| Compound | Space group | System | Functional | Emission FWHM at 300 K for electron capture in charge state 0 [eV] |
|---|---|---|---|---|
| beta-gallium selenide | #194 | antimony dopant on a selenium site | r2SCAN+rVV10 with HSE06 band edges | 0.28 |